* CdZnSSe (P3m1), neutral Zn-on-Cd antisite (next to 4 Se), 48-atom cell, from the pure elements: HSE06 hybrid DFT E_f -0.4 eV
* intermetallic MgZnAl (P31m, #157), neutral aluminum-on-zinc antisite defect (next to 3 Al and 6 Mg), 27 atoms per supercell, pure elements as reference: LAK (remark: doubtful: it includes the strain energy of another functional's geometry) E_f 0.2 eV